harmonic transition-state theory on optB88-vdW//rev-vdW-DF2 run on reaction Si3H8* + F* → SiH3SiH2SiH2* + HF* on Ru/Si-terminated CsCl-type RuSi(110) precovered with 12.3 F per nm², slab area 0.97 × 10⁻¹⁴ cm² per cell (remark: the same calculation in rev-vdW-DF2 missed its lab check on clean surfaces' barriers; the surface itself rearranges; the layer rearranges into a lower form than its reference; an adsorbed state may be short-lived; it may split as it lands; the layer has a lower arrangement that the search missed; the barrier may be too high, as the path starts above the reactants' lowest state; may include a further rebuilding of the surface) finished: log10 k_fwd (s⁻¹ per site, unit coverages) at 200 °C = -14.0, log10 k_fwd (s⁻¹ per site, unit coverages) at 300 °C = -9.6, log10 k_fwd (s⁻¹ per site, unit coverages) at 400 °C = -6.5
harmonic transition-state theory on r2SCAN+rVV10//rev-vdW-DF2 run on adsorbed AlH(CH₃)₂ splitting into adsorbed AlH(CH₃) and adsorbed CH₃ on the Al-terminated (110) facet of Al₃Ta, precovered with 8.6 CH₃O nm⁻², slab area 1.4 × 10⁻¹⁴ cm² per cell (remark: the same calculation in rev-vdW-DF2 missed its lab check on clean surfaces' barriers; the surface itself rearranges; the layer rearranges into a higher form than its reference, and a lower one may exist; an adsorbed state may be short-lived; the layer has a lower arrangement that the search missed; only an estimate, as no saddle converged) finished: log10 of the forward rate constant in s⁻¹ at 200 °C = 1.6, log10 of the forward rate constant in s⁻¹ at 300 °C = 3.3, log10 of the forward rate constant in s⁻¹ at 400 °C = 4.5
harmonic transition-state theory on RPBE//rev-vdW-DF2 run on reaction MoH2(EtCp)2* → MoH2(cyclo[C(CHCH3)CHCHCHCH])(EtCp)* + H* on Mo(110) precovered with 1.7 (EtCp) per nm², slab area 1.75 × 10⁻¹⁴ cm² per cell (remark: an adsorbate's ring lies on the surface, and has nearly left its metal; may be too fast, as any rise to the separated fragments isn't counted) finished: log10 of the forward rate constant in s⁻¹ at 200 °C = 2.2, log10 of the forward rate constant in s⁻¹ at 300 °C = 4.1, log10 of the forward rate constant in s⁻¹ at 400 °C = 5.5
harmonic transition-state theory on optB88-vdW//rev-vdW-DF2 run on reaction Co(Me-amd)2* + H* → Co(Me-amd)* + HMe-amd* on Co/Si-terminated CoSi2(110), HMe-amd: N,N'-dimethylacetamidine, Me-amd: N,N'-dimethylacetamidinate (remark: the same calculation in rev-vdW-DF2 missed its lab check on barriers; the saddle is only one stage's, and another may be higher; DFT didn't follow the whole path) finished: log10 k_fwd (s⁻¹ per site, unit coverages) at 200 °C = 1.6, log10 k_fwd (s⁻¹ per site, unit coverages) at 300 °C = 3.7, log10 k_fwd (s⁻¹ per site, unit coverages) at 400 °C = 5.2, log10 of the reverse rate constant in s⁻¹ at 300 °C, per site at unit coverages = -15.2